First-principles data

formula & case & method & remark & result \\
\hline
the reaction Rh(hfac)(CO)2* → Rh(CF3C(O)CC(CF3)O)(CO)2* + H* on Rh(211) precovered with 5.6 Al per nm² & 1.78 nm² cell, hfac: hexafluoroacetylacetonate & RPBE//rev-vdW-DF2 & the barrier may be too low, as DFT didn't follow the whole path; it binds differently on the clean surface & TS energy shift, covered minus clean surface, gas-referenced -0.47 eV \\
amorphous ternary oxide containing gallium and zinc in a mole ratio of 1 to 1 & Ga atom (neighbours O at 1.87, 1.89, 1.92, 1.95 and 2.19 Å; nearest metal Zn at 2.85 Å; 4.44 Å from the defect) at an O vacancy holding one H (charge 0; as H on metal; the missing O was bonded to 2 Ga and 1 Zn; nearest metals Ga at 1.8 Å, Ga at 1.8 Å, Ga at 3.5 Å, Zn at 3.6 Å and Zn at 3.6 Å) & LAK on r2SCAN geometries & not checked against measurements; a learned potential made the glass; the isotropic part lacks core polarization; this form is never the stable one in HSE06 & ⁶⁹Ga isotropic hyperfine coupling constant 41.7 MHz; gallium-69 principal hyperfine value of least magnitude 40.6 MHz; ⁶⁹Ga hyperfine tensor eigenvalue of second-largest magnitude 40.9 MHz; ⁶⁹Ga hyperfine principal value (largest in magnitude) 43.5 MHz \\
amorphous silicon nitride with excess silicon and 13 at.% incorporated H (SiN:H, simulated as Si$_{52}$N$_{56}$H$_{16}$) & reaction Si-H + NH3 → Si-NH2 + H2 of one molecule with one Si-H bond, for one reaction site picked to give a low-energy transition state, where H bonded to 1 Si is displaced from Si bonded to 1 H and 3 N, breaking a 1.48 Å bond & rev-vdW-DF2 on r2SCAN+rVV10 geometries & the same calculation in r2SCAN+rVV10 missed its lab check on reaction energies; the glass is a bond-switching model & ΔE$_{rxn}$ (vs. free molecule + empty glass, by-product removed to the gas phase, negative = favourable) -0.57 eV \\
α-cristobalite SiO$_2$(101) with 4.9 Q³ silanols/nm² & surface O atom (bonded to Si, and to Al of the adsorbate; 0.3 Å below the adsorbate-free surface's top heavy atom) beside the adsorbed product of the step O-AlEt2* → O-Al(CH2CH2)* + C2H6 (earlier: AlEt3 monomer binds at O-H and loses Et as C2H6), at a coverage of 0.61/nm² & PBEsol ΔSCF on r2SCAN+rVV10 geometries & its lab check passed, but had no case like this; the product may have lower forms & O 1s binding energy (referenced to the vacuum level of the adsorbate-free surface, calibrated to one measured line) 536.95 eV; O 1s core-level shift with respect to the substrate line -0.99 eV \\